Computed values

Cu3SiTe4 in I-42m, tetragonal, neutral vacant tellurium site (VTe), vs. pure elements, 32 atoms/cell by PET-OMAD-S (machine-learned potential) → defect formation energy 2.33 eV
SrGe2I6 in C2/m, monoclinic, sheet, layer count 2 by r2SCAN+rVV10 → mean distance to the nearest neighbour 3.032 Å, height between the outermost atoms 10.83 Å, mean spacing of the layers 7.049 Å
Mg2LaSnGe in I4mm by DFT-r2SCAN → energy of formation -0.58 eV per atom
ordered PbS0.25Se0.75 in C2/m, monoclinic, (010) facet, 6.4 Å thick by DFT-HSE06 → surface energy 0.47 J/m²
Ba2Sn3S8 (barium tin sulfide) in C2/m, monoclinic, neutral vacant sulfur site (VS) (site 1 of 3), simulation box of 26 atoms by DFT-HSE06 → mean outward shift of the defect site's first shell of neighbours 0.132 Å, largest shift of a host atom 0.426 Å
HfAgGe2 (hafnium silver germanide) in P4/nmm, tetragonal by rev-vdW-DF2 → density of states within about 0.2 eV of the Fermi level 0.411 states/eV per atom
InBiS, Te substituting for S in a sheet, 1 in 12 by DFT-HSE06 → electron affinity 3.22 eV
BaSr3Zn8Al2Sn6 in Fmm2 by PET-MAD-S 1.6 (machine-learned potential) → shear modulus (Hill average) 16.47 GPa, Young's modulus (Hill average) 44.63 GPa, highest zone-centre vibration of the computed cell 215.1 cm⁻¹, energy of mixing from Ba2Zn4AlSn3 and Sr2Zn4AlSn3 in the P-4m2 structure 2.527 meV/atom, Poisson's ratio (Hill average) 0.355, longitudinal speed of sound in a polycrystal 3.507 km/s
CsCd4P3 (cesium cadmium phosphide) in P4/mmm, tetragonal, substitutional germanium impurity at the phosphorus site (GeP) (4-fold site), 1 out of 12 by DFT-HSE06 (remark: doubtful: the cells may be in different spin or electronic states, so their differences needn't come from the stated change) → calculated widest gap near the Fermi level 0.797 eV
LiAlMo2O8 (lithium aluminum molybdenum oxide) in P-1, triclinic by DFT-r2SCAN → calculated widest gap near the Fermi level 4.062 eV, calculated gap between filled and empty levels 4.062 eV
Hf-Co-Cu-Al compound Hf2CoCu3Al2 in P3m1, trigonal by HSEsol → density of states within about 0.4 eV of the Fermi level 0.385 states/eV per atom
Au4Al in I4/m, neutral Al-on-Au antisite, 25-atom cell, Au-rich by DFT-PBEsol → defect formation energy 0.61 eV